* interstitial H in amorphous SnO2, 156-atom sample no. 2, Fermi level at the conduction band minimum, against ½H2: HSE06 hybrid DFT (remark: a learned potential made the glass; the activation energy is too high, to judge by measurements on In-Ga-Zn oxides) formation plus migration energy for long-range diffusion, from the lowest-energy site, charge state +1 -0.34 eV
* hydroxylated h-La2O3(0001) with 10.0 OH nm⁻², surface O atom (bonded to 2 H and 2 La; donating an H bond to O; 0.1 Å above the adsorbate-free surface's top heavy atom) beside reacted SiMe3Cl (split into C3H9Si (on O) and Cl (on La)), θ = 0.83 nm⁻²: r2SCAN ΔSCF on r2SCAN+rVV10 geometries (remark: its lab check passed, but had no case like this; one of several forms of this termination; the surface is metastable, as it has a lower form; other products may be lower; a little less sure, as it converged slowly) O 1s binding energy (referenced to the vacuum level of the adsorbate-free surface, calibrated to one measured line) 536.84 eV
* hydroxylated monoclinic HfO2(001), with 7.6 bridging OH per nm², then modified (added HF: 5.7 per nm²), recoil ejection of HfF from the surface, centre-of-mass kick of 13.02 eV on HfF along the outward normal, anchored by 5 Hf-O and 1 Hf-F bonds, Hf 1.93 Å under the highest atom, 1.06 nm² cell, 0 K, one trajectory, fragment defined as the kicked atoms plus attached ligands, excluding any that came off: r2SCAN molecular dynamics (remark: may be off, as the trajectory didn't conserve energy well) m_sph of the departing fragment at t = 14.8 fs 0.00 μB, m_sph of the departing fragment at t = 31.3 fs 0.00 μB, m_sph of the departing fragment at t = 50.8 fs 0.00 μB, m_sph of the departing fragment at t = 73.3 fs 0.00 μB, m_sph of the departing fragment at t = 103.3 fs 0.00 μB, m_sph of the departing fragment at t = 148.3 fs 0.00 μB
* hexagonal gallium nitride, Fe-on-Ga substitution next to a Sn-on-Ga substitution (Fe(Ga)–Sn(Ga)), spin state with total moment 5 μB for defect charge +1 and 4 μB for defect charge 0, metastable form of the defect at charge 0: HSE06 hybrid DFT (remark: such energies were too low in their lab check) photon energy of vertical emission on electron capture at charge +1, if radiative 0.44 eV, vertical defect-to-conduction-band transition energy, initial charge 0 1.51 eV, vertical PL energy, valence band hole captured by the defect at q = 0 1.70 eV, vertical absorption energy for exciting a valence band electron to the defect at charge +1 2.77 eV
* amorphous In-Zn-O with In:Zn = 1:2, O atom (bonded to 2 In and 2 Zn; 3.88 Å from the defect) at an O vacancy holding one H (charge -1; as H on metal; the missing O was bonded to 2 In and 2 Zn; nearest metals Zn at 1.9 Å, In at 2.1 Å, In at 2.3 Å, Zn at 2.7 Å and Zn at 3.2 Å): HSE06 on r2SCAN geometries (remark: such values missed their lab check; a learned potential made the glass; it may ionize in a larger cell; metals trap two of the electrons, and in HSE06 such forms are almost never as stable as charge +1) ¹⁷O quadrupole coupling constant (C_Q) 1.55 MHz
* Ta(NMe2)5 adsorbed on Si(111), with one Cl on each top Si atom, molecularly adsorbed at 0.87 per nm²: r2SCAN+rVV10 (remark: the gap nearly closes, so it's sensitive to the cell and method) adsorption-induced deformation energy of the surface 0.00 eV, distortion energy of the adsorbate, E_dist,ads 0.06 eV, interaction term of the adsorption energy, with adsorbate and surface in their deformed geometries -0.64 eV, nonlocal dispersion contribution to the adsorption energy -0.53 eV
* reaction Ir(MeCp)(cod)* → Ir(cyclo[C(CH2)CHCHCHCH])(cod)* + H* on Ir(211) precovered with 7.7 O per nm², 1.82 nm² cell, cod: 1,5-cyclooctadiene: harmonic transition-state theory on optB88-vdW//rev-vdW-DF2 (remark: the same calculation in rev-vdW-DF2 missed its lab check on clean surfaces' barriers; may be too fast, as any rise to the separated fragments isn't counted) log10(reaction probability per collision from the gas) at 300 °C, site blocking by the layer ignored 0.0
* bare Ru(0001), C atom (bonded to 3 H and Si; one of 6 alike) of intact adsorbed SiMe3(NHSiMe3), coverage 0.99 per nm²: r2SCAN ΔSCF on r2SCAN+rVV10 geometries (remark: not checked against measurements; at best metastable, as a reacted form is lower; the hole is probably overscreened in this small cell; a charge-transfer final state, so the main line may lie higher) core-level C 1s binding-energy shift (relative to C bonded to 3 H and Si in gaseous SiMe3(NHSiMe3), after adding the adsorbate-free surface's work function) 0.10 eV
* InGaZnO4 in a low-density amorphous state at 5.24 g/cm³, Zn atom (bonded to 3 O; to 4 O without the defect; 3.61 Å from the defect) at interstitial H (charge -1; as a hydroxyl; nearest metals Zn at 2.6 Å, In at 2.7 Å, Ga at 3.4 Å, Ga at 3.5 Å and Zn at 3.6 Å): r2SCAN meta-GGA (remark: not checked against measurements; a learned potential made the glass; metals trap two of the electrons, and in HSE06 such forms are almost never as stable as charge +1; includes a lasting rearrangement of the glass; without the cell's charged background, about 0.2 eV higher per unit of positive charge; with the core hole its sign may differ) initial-state Zn 1s core-level binding energy shift relative to the Zn average in the defect-free film 0.73 eV, Zn 1s BE shift (initial state only, same atom, defective minus pristine) 0.94 eV
* pristine tantalum (110) substrate, Si atom (in C3H9Si; bonded to 3 C, and to 3 Ta of the surface) of reacted SiHMe3 (split into C3H9Si (on Ta) and H (on Ta)), θ = 0.81 nm⁻²: PBEsol ΔSCF on r2SCAN+rVV10 geometries (remark: not checked against measurements; other products may be lower) core-level Si 2p3/2 binding-energy shift (relative to Si bonded to H and 3 C in gaseous SiHMe3, after adding the adsorbate-free surface's work function) -1.23 eV
* gas-phase dissociation NbCl4(NEtMe) → NbCl4 + NEtMe: ωB97M-V//ωB97X-D3(BJ) (remark: not checked against measurements) dissociation energy at 0 K 2.37 eV
* the aqueous oxidation of the Si-Ge bond of Si(OH)F2-GeH3 (a cluster model of SiGe) by HO2⁻, 3 further explicit waters, etchant at 1 mol/L, multistep oxidation: ωB97M-V/SMD//B3LYP-D4 (remark: this method missed its lab check) reactant-complex free energy at 25 °C, referenced to the free reactants -32.6 kJ/mol, ΔG(separated reactants → intermediate adduct) at 25 °C -41.0 kJ/mol, Gibbs free energy of TS2 (Ge–O bond formation, Si–Ge and O–O bond cleavage, H transfer) relative to the separated reactants at 25 °C -12.0 kJ/mol, Gibbs free energy of the product complex relative to the separated reactants at 25 °C -511.0 kJ/mol